Computed values

When Ru(MeCp)2 adsorbed on Ru(0001) is calculated with optB88-vdW//rev-vdW-DF2 (remark: the same calculation in rev-vdW-DF2 missed its lab check on binding energies), the Gibbs adsorption energy within the harmonic approximation at 200 °C and 10 Pa is 0.02 eV, the Gibbs adsorption energy within the harmonic approximation at 300 °C and 10 Pa is 0.29 eV and the Gibbs adsorption energy within the harmonic approximation at 400 °C and 10 Pa is 0.55 eV. When MoCl5 adsorbed on the Mo(321) surface is calculated with RPBE//rev-vdW-DF2 (remark: the same calculation in rev-vdW-DF2 missed its lab check on binding energies; some starts fell apart, so it may be short-lived), the Gibbs adsorption energy within the harmonic approximation at 200 °C and 10 Pa is -3.39 eV, the Gibbs adsorption energy within the harmonic approximation at 300 °C and 10 Pa is -3.10 eV and the Gibbs adsorption energy within the harmonic approximation at 400 °C and 10 Pa is -2.82 eV. When the SiI2–TiSi2(131) adsorption system (Strukturbericht C54 substrate, Si/Ti termination, Miller indices in the a < b < c setting) is calculated with optB88-vdW//rev-vdW-DF2 (remark: the same calculation in rev-vdW-DF2 missed its lab check on binding energies; some starts fell apart, so it may be short-lived), the Gibbs adsorption energy within the harmonic approximation at 200 °C and 10 Pa is -1.72 eV, the Gibbs adsorption energy within the harmonic approximation at 300 °C and 10 Pa is -1.45 eV and the Gibbs adsorption energy within the harmonic approximation at 400 °C and 10 Pa is -1.19 eV. We ran rev-vdW-DF2 on SiH2I2 adsorbed on Si-terminated PtSi(011) (axes b < a < c) (remark: this method missed its lab check on binding energies) and found that its Gibbs adsorption energy within the harmonic approximation at 200 °C and 10 Pa is 0.71 eV, its Gibbs adsorption energy within the harmonic approximation at 300 °C and 10 Pa is 0.96 eV and its Gibbs adsorption energy within the harmonic approximation at 400 °C and 10 Pa is 1.21 eV. When HCN adsorbed on Al-terminated γ-TiAl(110) is calculated with RPBE//rev-vdW-DF2 (remark: the same calculation in rev-vdW-DF2 missed its lab check on binding energies), the Gibbs adsorption energy within the harmonic approximation at 200 °C and 10 Pa is -0.40 eV, the Gibbs adsorption energy within the harmonic approximation at 300 °C and 10 Pa is -0.14 eV and the Gibbs adsorption energy within the harmonic approximation at 400 °C and 10 Pa is 0.11 eV. When Zn(C2H5)2 adsorbed on the Ir(111) surface is calculated with rev-vdW-DF2 (remark: this method missed its lab check on binding energies; some starts fell apart, so it may be short-lived), the Gibbs adsorption energy within the harmonic approximation at 200 °C and 10 Pa is -0.47 eV, the Gibbs adsorption energy within the harmonic approximation at 300 °C and 10 Pa is -0.18 eV and the Gibbs adsorption energy within the harmonic approximation at 400 °C and 10 Pa is 0.11 eV. When CO on (010)-oriented NiSi with a mixed Ni/Si terminating layer (crystal axes chosen so that b < a < c) is calculated with RPBE//rev-vdW-DF2 (remark: the same calculation in rev-vdW-DF2 missed its lab check on binding energies), the Gibbs adsorption energy within the harmonic approximation at 200 °C and 10 Pa is 0.27 eV, the Gibbs adsorption energy within the harmonic approximation at 300 °C and 10 Pa is 0.50 eV and the Gibbs adsorption energy within the harmonic approximation at 400 °C and 10 Pa is 0.72 eV. We ran r²SCAN+rVV10//rev-vdW-DF2 on C2H4* on N/Ti-terminated TiN(100) (remark: the same calculation in rev-vdW-DF2 missed its lab check on binding energies) and found that its Gibbs adsorption energy within the harmonic approximation at 200 °C and 10 Pa is 0.57 eV, its Gibbs adsorption energy within the harmonic approximation at 300 °C and 10 Pa is 0.79 eV and its Gibbs adsorption energy within the harmonic approximation at 400 °C and 10 Pa is 1.00 eV. When H2O* on Al/Sc-terminated Al3Sc(111) is calculated with RPBE//rev-vdW-DF2 (remark: the same calculation in rev-vdW-DF2 missed its lab check on binding energies), the Gibbs adsorption energy within the harmonic approximation at 200 °C and 10 Pa is 0.62 eV, the Gibbs adsorption energy within the harmonic approximation at 300 °C and 10 Pa is 0.82 eV and the Gibbs adsorption energy within the harmonic approximation at 400 °C and 10 Pa is 1.02 eV. We ran r²SCAN+rVV10//rev-vdW-DF2 on Si3H8 adsorbed at the Ni-terminated (100) face of δ-Ni2Si, with axes b < a < c (remark: the same calculation in rev-vdW-DF2 missed its lab check on binding energies; an adsorbate has partly split) and found that its Gibbs adsorption energy within the harmonic approximation at 200 °C and 10 Pa is -2.52 eV, its Gibbs adsorption energy within the harmonic approximation at 300 °C and 10 Pa is -2.22 eV and its Gibbs adsorption energy within the harmonic approximation at 400 °C and 10 Pa is -1.92 eV. We ran optB88-vdW//rev-vdW-DF2 on RhCl(CO)2 on Si-terminated RhSi(011) (MnP prototype, axes b < a < c) (remark: the same calculation in rev-vdW-DF2 missed its lab check on binding energies) and found that its Gibbs adsorption energy within the harmonic approximation at 200 °C and 10 Pa is -2.03 eV, its Gibbs adsorption energy within the harmonic approximation at 300 °C and 10 Pa is -1.74 eV and its Gibbs adsorption energy within the harmonic approximation at 400 °C and 10 Pa is -1.45 eV. When Hacac adsorbed on Al/Rh-terminated RhAl(110) (Hacac: acetylacetone (enol)) is calculated with r²SCAN+rVV10//rev-vdW-DF2 (remark: the same calculation in rev-vdW-DF2 missed its lab check on binding energies), the Gibbs adsorption energy within the harmonic approximation at 200 °C and 10 Pa is 0.12 eV, the Gibbs adsorption energy within the harmonic approximation at 300 °C and 10 Pa is 0.44 eV and the Gibbs adsorption energy within the harmonic approximation at 400 °C and 10 Pa is 0.76 eV. When Al(CH3CH(CH2)CH3)3 adsorbed on Al-terminated θ-CuAl2(001) is calculated with optB88-vdW//rev-vdW-DF2 (remark: the same calculation in rev-vdW-DF2 missed its lab check on binding energies; some starts fell apart, so it may be short-lived), the Gibbs adsorption energy within the harmonic approximation at 200 °C and 10 Pa is 0.00 eV, the Gibbs adsorption energy within the harmonic approximation at 300 °C and 10 Pa is 0.29 eV and the Gibbs adsorption energy within the harmonic approximation at 400 °C and 10 Pa is 0.58 eV. When AlH2I* on Al-terminated Al3Ti(110) is calculated with optB88-vdW//rev-vdW-DF2 (remark: the same calculation in rev-vdW-DF2 missed its lab check on binding energies), the Gibbs adsorption energy within the harmonic approximation at 200 °C and 10 Pa is -0.65 eV, the Gibbs adsorption energy within the harmonic approximation at 300 °C and 10 Pa is -0.38 eV and the Gibbs adsorption energy within the harmonic approximation at 400 °C and 10 Pa is -0.11 eV. When HiPr-amd adsorbed on Si-terminated CoSi2(111) (HiPr-amd: N,N'-diisopropylacetamidine) is calculated with rev-vdW-DF2 (remark: this method missed its lab check on binding energies), the Gibbs adsorption energy within the harmonic approximation at 200 °C and 10 Pa is -0.04 eV, the Gibbs adsorption energy within the harmonic approximation at 300 °C and 10 Pa is 0.27 eV and the Gibbs adsorption energy within the harmonic approximation at 400 °C and 10 Pa is 0.57 eV. When TaF5* on Al-terminated Al3Ta(110) is calculated with optB88-vdW//rev-vdW-DF2 (remark: the same calculation in rev-vdW-DF2 missed its lab check on binding energies), the Gibbs adsorption energy within the harmonic approximation at 200 °C and 10 Pa is -0.92 eV, the Gibbs adsorption energy within the harmonic approximation at 300 °C and 10 Pa is -0.63 eV and the Gibbs adsorption energy within the harmonic approximation at 400 °C and 10 Pa is -0.35 eV. We ran r²SCAN+rVV10//rev-vdW-DF2 on C2H4 adsorbed on Ru/Si-terminated CsCl-type RuSi(110) (remark: the same calculation in rev-vdW-DF2 missed its lab check on binding energies) and found that its Gibbs adsorption energy within the harmonic approximation at 200 °C and 10 Pa is 0.13 eV, its Gibbs adsorption energy within the harmonic approximation at 300 °C and 10 Pa is 0.37 eV and its Gibbs adsorption energy within the harmonic approximation at 400 °C and 10 Pa is 0.61 eV. When C2H2 adsorbed on the Rh(211) surface is calculated with rev-vdW-DF2 (remark: this method missed its lab check on binding energies), the Gibbs adsorption energy within the harmonic approximation at 200 °C and 10 Pa is -1.90 eV, the Gibbs adsorption energy within the harmonic approximation at 300 °C and 10 Pa is -1.64 eV and the Gibbs adsorption energy within the harmonic approximation at 400 °C and 10 Pa is -1.38 eV. When surface-bound MoOBr4 on silicon-terminated tetragonal MoSi2(112) is calculated with optB88-vdW//rev-vdW-DF2 (remark: the same calculation in rev-vdW-DF2 missed its lab check on binding energies; the surface itself rearranges; some starts fell apart, so it may be short-lived), the Gibbs adsorption energy within the harmonic approximation at 200 °C and 10 Pa is -2.16 eV, the Gibbs adsorption energy within the harmonic approximation at 300 °C and 10 Pa is -1.88 eV and the Gibbs adsorption energy within the harmonic approximation at 400 °C and 10 Pa is -1.61 eV. We ran optB88-vdW//rev-vdW-DF2 on C2H6(ads) on nitrogen-terminated ε-TaN(10-11) (remark: the same calculation in rev-vdW-DF2 missed its lab check on binding energies) and found that its Gibbs adsorption energy within the harmonic approximation at 200 °C and 10 Pa is 0.47 eV, its Gibbs adsorption energy within the harmonic approximation at 300 °C and 10 Pa is 0.69 eV and its Gibbs adsorption energy within the harmonic approximation at 400 °C and 10 Pa is 0.90 eV. We ran rev-vdW-DF2 on surface-bound SiHBr3 on silicon-terminated tetragonal WSi2(112) (remark: this method missed its lab check on binding energies) and found that its Gibbs adsorption energy within the harmonic approximation at 200 °C and 10 Pa is 0.78 eV, its Gibbs adsorption energy within the harmonic approximation at 300 °C and 10 Pa is 1.04 eV and its Gibbs adsorption energy within the harmonic approximation at 400 °C and 10 Pa is 1.29 eV. We ran r²SCAN+rVV10//rev-vdW-DF2 on CH3C(CH2)NH2 adsorbed on Si-terminated NiSi2(111) (remark: the same calculation in rev-vdW-DF2 missed its lab check on binding energies) and found that its Gibbs adsorption energy within the harmonic approximation at 200 °C and 10 Pa is -0.03 eV, its Gibbs adsorption energy within the harmonic approximation at 300 °C and 10 Pa is 0.23 eV and its Gibbs adsorption energy within the harmonic approximation at 400 °C and 10 Pa is 0.48 eV. We ran optB88-vdW//rev-vdW-DF2 on HMe-amd adsorbed on Ni(111) (HMe-amd: N,N'-dimethylacetamidine) (remark: the same calculation in rev-vdW-DF2 missed its lab check on binding energies) and found that its Gibbs adsorption energy within the harmonic approximation at 200 °C and 10 Pa is -0.09 eV, its Gibbs adsorption energy within the harmonic approximation at 300 °C and 10 Pa is 0.23 eV and its Gibbs adsorption energy within the harmonic approximation at 400 °C and 10 Pa is 0.54 eV. When Si-terminated IrSi(011) slab (axes b < a < c) carrying adsorbed I2 is calculated with RPBE//rev-vdW-DF2 (remark: the same calculation in rev-vdW-DF2 missed its lab check on binding energies; some starts fell apart, so it may be short-lived), the Gibbs adsorption energy within the harmonic approximation at 200 °C and 10 Pa is 0.60 eV, the Gibbs adsorption energy within the harmonic approximation at 300 °C and 10 Pa is 0.83 eV and the Gibbs adsorption energy within the harmonic approximation at 400 °C and 10 Pa is 1.06 eV. When AlH2F adsorbed on Al/Co-terminated CoAl(110) is calculated with r²SCAN+rVV10//rev-vdW-DF2 (remark: the same calculation in rev-vdW-DF2 missed its lab check on binding energies; the slab's lower magnetic state isn't used), the Gibbs adsorption energy within the harmonic approximation at 200 °C and 10 Pa is -2.82 eV, the Gibbs adsorption energy within the harmonic approximation at 300 °C and 10 Pa is -2.58 eV and the Gibbs adsorption energy within the harmonic approximation at 400 °C and 10 Pa is -2.35 eV. We ran RPBE//rev-vdW-DF2 on CH3 adsorbed on the Cu(111) surface (remark: the same calculation in rev-vdW-DF2 missed its lab check on binding energies) and found that its Gibbs adsorption energy within the harmonic approximation at 200 °C and 10 Pa is 0.15 eV, its Gibbs adsorption energy within the harmonic approximation at 300 °C and 10 Pa is 0.39 eV and its Gibbs adsorption energy within the harmonic approximation at 400 °C and 10 Pa is 0.62 eV. When cyclo[CH(SiCl3)CHCHCHCH] adsorbed on Si-terminated ZrSi2(021) (axes c < a < b) is calculated with optB88-vdW//rev-vdW-DF2 (remark: the same calculation in rev-vdW-DF2 missed its lab check on binding energies), the Gibbs adsorption energy within the harmonic approximation at 200 °C and 10 Pa is -0.03 eV, the Gibbs adsorption energy within the harmonic approximation at 300 °C and 10 Pa is 0.28 eV and the Gibbs adsorption energy within the harmonic approximation at 400 °C and 10 Pa is 0.58 eV. We ran optB88-vdW//rev-vdW-DF2 on SiBr2I2* on Si-terminated TaSi2(10-12) (remark: the same calculation in rev-vdW-DF2 missed its lab check on binding energies) and found that its Gibbs adsorption energy within the harmonic approximation at 200 °C and 10 Pa is 0.64 eV, its Gibbs adsorption energy within the harmonic approximation at 300 °C and 10 Pa is 0.91 eV and its Gibbs adsorption energy within the harmonic approximation at 400 °C and 10 Pa is 1.17 eV. When PH3 adsorbed on the Co(0001) surface is calculated with r²SCAN+rVV10//rev-vdW-DF2 (remark: the same calculation in rev-vdW-DF2 missed its lab check on binding energies; some starts fell apart, so it may be short-lived), the Gibbs adsorption energy within the harmonic approximation at 200 °C and 10 Pa is -0.29 eV, the Gibbs adsorption energy within the harmonic approximation at 300 °C and 10 Pa is -0.07 eV and the Gibbs adsorption energy within the harmonic approximation at 400 °C and 10 Pa is 0.15 eV. We ran rev-vdW-DF2 on SiBr2* on Si-terminated NbSi2(10-12) (remark: this method missed its lab check on binding energies) and found that its Gibbs adsorption energy within the harmonic approximation at 200 °C and 10 Pa is -0.78 eV, its Gibbs adsorption energy within the harmonic approximation at 300 °C and 10 Pa is -0.52 eV and its Gibbs adsorption energy within the harmonic approximation at 400 °C and 10 Pa is -0.26 eV. When Si2H6* on Co/Si-terminated CoSi(100) is calculated with RPBE//rev-vdW-DF2 (remark: the same calculation in rev-vdW-DF2 missed its lab check on binding energies; some starts fell apart, so it may be short-lived), the Gibbs adsorption energy within the harmonic approximation at 200 °C and 10 Pa is -0.07 eV, the Gibbs adsorption energy within the harmonic approximation at 300 °C and 10 Pa is 0.19 eV and the Gibbs adsorption energy within the harmonic approximation at 400 °C and 10 Pa is 0.45 eV. When AlH3(N(CH3)3)* on mixed Al/Ir-terminated IrAl(110) is calculated with optB88-vdW//rev-vdW-DF2 (remark: the same calculation in rev-vdW-DF2 missed its lab check on binding energies), the Gibbs adsorption energy within the harmonic approximation at 200 °C and 10 Pa is -2.18 eV, the Gibbs adsorption energy within the harmonic approximation at 300 °C and 10 Pa is -1.92 eV and the Gibbs adsorption energy within the harmonic approximation at 400 °C and 10 Pa is -1.67 eV.